First-principles data

We ran r²SCAN on Ag$_2$BrF$_2$ (Immm, No. 71) and found that its average partial charge on silver by Bader partitioning is 0.87 e, its average partial charge on bromine by Bader partitioning is -0.29 e and its average partial charge on fluorine by Bader partitioning is -0.72 e.

We ran r2SCAN shifted to the HSE06 gap on Mg$_{14}$CdZnO$_{16}$ (P4/mmm, No. 123) and found that its n$_o$(589 nm) is 1.76 and its refractive index at 589 nm for light polarized along c is 1.77.